DFT results

[one-shot HSE06 on r²SCAN+rVV10 orbitals and geometries] freestanding HfO2 membrane with (001) faces and 12 cation layers, derived from the polar oIII polymorph (Pca2_1), polar axis along c, clean surfaces, labeled by the as-cut polarization (remark: not checked against measurements; the film left that phase as it relaxed, and what it became depends on the search; the phase may yet survive in DFT; a lower form may have been missed; the k-mesh can miss a band edge): surface ionization energy at the positive end of the polarization = 8.24 eV, IP (P⁻ surface) = 8.23 eV, EA of the positively polarized surface = 2.79 eV, electron affinity (negative polarization face) = 2.78 eV, computed E_gap (counting any surface states) = 5.45 eV
[r²SCAN+rVV10] Pbcn TiO2 (110) slab model (α-PbO2 prototype, 2 cation layers, no substrate), indexed with a = 4.5 Å, b = 5.5 Å, c = 4.9 Å, no adsorbates (remark: the same calculation in HSE06 missed its lab check; the k-mesh can miss a band edge): IE from the bulk valence band edge (two-face mean) = 7.28 eV
[HSE06 on r²SCAN+rVV10 geometries] freestanding ZrO2 membrane with (001) faces and 6 cation layers, derived from the polar oIII polymorph (Pca2_1), c is the polar axis, positive surface N-doped and negative surface F-doped, each on 1 of its O sites per 27 Å² cell (remark: not checked against measurements; the k-mesh can miss a band edge): surface ionization energy at the positive end of the polarization = 8.09 eV, IP (P⁻ surface) = 7.46 eV, EA of the positively polarized surface = 3.79 eV, electron affinity (negative polarization face) = 3.16 eV, computed E_gap (counting any surface states) = 4.30 eV
[one-shot HSE06 on r²SCAN+rVV10 orbitals and geometries] free-standing (-111) slab of monoclinic (P21/c) Hf0.5Zr0.5O2 with 5 cation layers, alternating Hf/Zr layers, 4 substitution(s) of 2 F for one O per 44 Å² cell on each side (remark: this method missed its lab check; the k-mesh can miss a band edge): ionisation energy I from bulk Ev at the face with higher E_vac = 10.65 eV, ionisation potential from the bulk valence band maximum at the lower-vacuum-level face = 10.60 eV